Simulation summary

Calculations on rhombohedral CuCoS2 (space group R-3m, No. 166) with MACE-MPA-0 (machine-learned potential) yield a formation energy of -0.29 eV/atom.